Simulation summary

Formula & Space group & Method & Result \\
\hline
Sc2Au2Ag3 & C2/m & r²SCAN & crystal density 10.52 g/cm^3; mean nearest-neighbor separation 2.848 angstrom; lattice parameter along the a axis 9.286 angstrom; lattice parameter b 4.033 angstrom; c-axis length 6.855 angstrom; angle between the a and c axes of the conventional cell 96.88 deg \\
Fe2Pt & P-3m1 & PBEsol & crystal density 13.19 g/cm^3; mean nearest-neighbor separation 2.518 angstrom; lattice parameter along the a axis 4.172 angstrom; c-axis length 5.126 angstrom; average Pt-site bond length (14 nearest neighbors) 2.730 angstrom \\